The (010) surface of Zr2Co2Al (space group Immm) (7.8 Å film) was studied in DFT (LDA), where its vacuum work function equals 4.46 eV.

Within DFT-PBEsol, the (11-20) surface of La3Bi2Te (space group P-3m1) (9.2 Å film) is found to have a vacuum work function of 3.31 eV.